Computed values

With PBEsol, we obtain for 4H-carborundum (-1% biaxial strain in the (11-20) plane) an energy relative to the unstrained cell of 4.049 meV/atom and a mean in-plane stress, positive in tension of -5.609 GPa.
Calculations on Mg3S5Se2Zn4 (R3m, rhombohedral) (+1.2% shear strain between [0001] and [11-20]) with r²SCAN yield an energy relative to the unstrained cell of 0.191 meV/atom and a shear stress of 0.234 GPa.
Calculations on InGaZnO4 (R3m) (+1% biaxial strain in the (10-10) plane, other dimensions held) with SOGGA11 yield an energy relative to the unstrained cell of 1.723 meV/atom and a mean in-plane stress, positive in tension of 3.075 GPa.
Calculations on B2NP (P-4m2) (+1.5% biaxial strain in the (110) plane) with PBEsol yield an energy relative to the unstrained cell of 6.271 meV/atom and a mean in-plane stress, positive in tension of 7.783 GPa.
Calculations on brownmillerite Sr2In2O5 (Ima2) (-0.8% uniaxial strain along [100]) with r2SCAN+D3(BJ)+SOC yield an energy relative to the unstrained cell of 0.324 meV/atom and a uniaxial stress, positive in tension of -0.841 GPa.
Calculations on tellurium disulfide (C2, monoclinic) (+4.5% shear strain between [001] and [010]) with rVV10 (remark: doubtful: it relaxed to a cell whose proportions differ from the given one's by over 8%) yield an energy relative to the unstrained cell of 4.685 meV/atom and a shear stress of 1.232 GPa.
Calculations on Ti3Sn (Pm-3m) (+1.6% biaxial strain in the (001) plane, other dimensions held) with PET-OMat-S (machine-learned potential) yield an energy relative to the unstrained cell of 4.290 meV/atom and a mean in-plane stress, positive in tension of 2.753 GPa.
Calculations on silver aluminum diselenide (P3m1, trigonal) (+1.5% uniaxial strain along [1-100]) with PBEsol yield an energy relative to the unstrained cell of 1.093 meV/atom and a uniaxial stress, positive in tension of 1.127 GPa.
With r²SCAN, we obtain for thortveitite (Sc2Si2O7) (C2/m) (+0.5% uniaxial strain along [001]) an energy relative to the unstrained cell of 0.164 meV/atom and a uniaxial stress, positive in tension of 0.900 GPa.
With r²SCAN, we obtain for AgF6Na (R-3, rhombohedral) (-1% uniaxial strain along [1-100]) an energy relative to the unstrained cell of 0.067 meV/atom and a uniaxial stress, positive in tension of -0.143 GPa.
Calculations on Nb2V3Fe (R-3m) (+3% biaxial strain in the (0001) plane, other dimensions held) with HSE06 yield an energy relative to the unstrained cell of 35.96 meV/atom and a mean in-plane stress, positive in tension of 12.70 GPa.
Calculations on scheelite-type YVO4 (I41/a) (-3% biaxial strain in the (100) plane) with rev-vdW-DF2 yield an energy relative to the unstrained cell of 14.76 meV/atom and a mean in-plane stress, positive in tension of -6.644 GPa.